DFT-PBEsol run on monoclinic ZnCu2GeS2Te2 [C2, No. 5], -1.2% equibiaxial strain in (001) finished: mean atomic volume = 21.8 Å3/atom
DFT-PBEsol run on Pt7Ni [Fm-3m], spins ferromagnetic finished: average DOS within approximately ±0.4 eV of the Fermi level = 1.450 states/eV per atom, electron spin polarization in an energy window around E_F = -21.58 %, largest local spin magnetic moment μ_spin = 0.904 μ_B
hybrid DFT (HSE06) run on SiGe3N4O2 [P1], +4.5% biaxial strain in the (001) plane finished: maximum first-shell bond length around nitrogen = 1.871 Å, out-of-plane strain ε_⊥ for the (001) orientation = -2.890 %
DFT-PBEsol run on tetragonal intermetallic Sc5Al3 [I4/mcm, No. 140] finished: E_f = -0.34 eV atom⁻¹
PET-OMAD-S (machine-learned potential) run on tetragonal intermetallic V4Re3 [I4/mmm, No. 139] finished: G_VRH = 103.3 GPa, VRH Young's modulus = 273.2 GPa, elastic tensor component C11 = 414.7 GPa, elastic tensor component C12 = 170.5 GPa, elastic tensor component C13 = 183.2 GPa, elastic tensor component C33 = 404.2 GPa
HSE06+D3 run on rhombohedral ordered In0.75Ga0.25Te0.25Se0.75 [R3m, No. 160], -0.8% [11-20] uniaxial strain finished: calculated band-gap energy = 0.93 eV
hybrid DFT (HSE06) run on tetragonal intermetallic PtNi2CuCo4 [P4mm, No. 99] (remark: doubtful: the cell isn't fully relaxed) finished: calculated band-gap energy = 0.00 eV
SOGGA run on tetragonal barium copper phosphide BaCu2P2 [I4/mmm, No. 139] finished: average DOS within approximately ±0.2 eV of the Fermi level = 0.470 states/eV per atom